Calculated properties

Zr8Cu3Zn (P4/mmm) | r2SCAN | EFG tensor eigenvalue Vzz for Zn: -0.92 ×10²¹ V/m² | electric field gradient asymmetry η at the zinc nucleus: 0.00 | abs(CQ) for Zn: 2.72 MHz | maximum zinc nuclear quadrupole resonance (NQR) frequency: 0.817 MHz
Ca2RuF8 (C2/m) | r2SCAN | EFG tensor eigenvalue Vzz for Ca: 1.84 ×10²¹ V/m² | electric field gradient asymmetry η at the calcium nucleus: 0.36 | abs(CQ) for Ca: 1.82 MHz | maximum calcium nuclear quadrupole resonance (NQR) frequency: 0.384 MHz | EFG tensor eigenvalue Vzz for Ru: 15.6 ×10²¹ V/m² | electric field gradient asymmetry η at the ruthenium nucleus: 0.06
C19H16ClNO3 (P21) | r2SCAN+rVV10 | EFG tensor eigenvalue Vzz for N: -2.51 ×10²¹ V/m² | electric field gradient asymmetry η at the nitrogen nucleus: 0.13 | abs(CQ) for N: 1.24 MHz | maximum nitrogen nuclear quadrupole resonance (NQR) frequency: 0.970 MHz | EFG tensor eigenvalue Vzz for Cl: 34.7 ×10²¹ V/m² | electric field gradient asymmetry η at the chlorine nucleus: 0.11
Ba3In2TeO9 (Immm) | r2SCAN | EFG tensor eigenvalue Vzz for Te: 0.96 ×10²¹ V/m² | electric field gradient asymmetry η at the tellurium nucleus: 0.67
KAuBr2 (R-3m) | r2SCAN+rVV10 | EFG tensor eigenvalue Vzz for K: 0.74 ×10²¹ V/m² | electric field gradient asymmetry η at the potassium nucleus: 0.00 | abs(CQ) for K: 1.08 MHz | maximum potassium nuclear quadrupole resonance (NQR) frequency: 0.539 MHz | EFG tensor eigenvalue Vzz for Br: 34.5 ×10²¹ V/m² | electric field gradient asymmetry η at the bromine nucleus: 0.00
BiHP4O12 (P-1) | r2SCAN | EFG tensor eigenvalue Vzz for Bi: -10.4 ×10²¹ V/m² | electric field gradient asymmetry η at the bismuth nucleus: 0.96 | abs(CQ) for Bi: 106 MHz | maximum bismuth nuclear quadrupole resonance (NQR) frequency: 16.3 MHz | EFG tensor eigenvalue Vzz for H: 3.12 ×10²¹ V/m² | electric field gradient asymmetry η at the hydrogen nucleus: 0.11
RbCr5Te8 (C2/m) | r2SCAN+rVV10 | EFG tensor eigenvalue Vzz for Rb: 3.33 ×10²¹ V/m² | electric field gradient asymmetry η at the rubidium nucleus: 0.73 | abs(CQ) for Rb: 10.8 MHz | maximum rubidium nuclear quadrupole resonance (NQR) frequency: 5.85 MHz
SrCrAsO6 (P312) | r2SCAN+U | EFG tensor eigenvalue Vzz for O: 6.72 ×10²¹ V/m² | electric field gradient asymmetry η at the oxygen nucleus: 0.71 | abs(CQ) for O: 4.16 MHz | maximum oxygen nuclear quadrupole resonance (NQR) frequency: 1.15 MHz
CaAgAu2Zn2 (P-3m1) | r2SCAN | EFG tensor eigenvalue Vzz for Zn: 6.34 ×10²¹ V/m² | electric field gradient asymmetry η at the zinc nucleus: 0.00 | abs(CQ) for Zn: 18.7 MHz | maximum zinc nuclear quadrupole resonance (NQR) frequency: 5.62 MHz
La8RuIrPd2 (P2/m) | r2SCAN | EFG tensor eigenvalue Vzz for Ru: -9.34 ×10²¹ V/m² | electric field gradient asymmetry η at the ruthenium nucleus: 0.76 | abs(CQ) for Ru: 104 MHz | maximum ruthenium nuclear quadrupole resonance (NQR) frequency: 28.6 MHz | EFG tensor eigenvalue Vzz for Pd: -16.9 ×10²¹ V/m² | electric field gradient asymmetry η at the palladium nucleus: 0.50
La5CoGa (C2/c) | r2SCAN | EFG tensor eigenvalue Vzz for Co: 12.8 ×10²¹ V/m² | electric field gradient asymmetry η at the cobalt nucleus: 0.16 | abs(CQ) for Co: 130 MHz | maximum cobalt nuclear quadrupole resonance (NQR) frequency: 27.7 MHz | EFG tensor eigenvalue Vzz for Ga: 3.77 ×10²¹ V/m² | electric field gradient asymmetry η at the gallium nucleus: 0.27
RbK2Ag3P2 (R-3m) | r2SCAN+rVV10 | EFG tensor eigenvalue Vzz for Rb: -2.13 ×10²¹ V/m² | electric field gradient asymmetry η at the rubidium nucleus: 0.00 | abs(CQ) for Rb: 6.89 MHz | maximum rubidium nuclear quadrupole resonance (NQR) frequency: 3.45 MHz | EFG tensor eigenvalue Vzz for K: 0.36 ×10²¹ V/m² | electric field gradient asymmetry η at the potassium nucleus: 0.00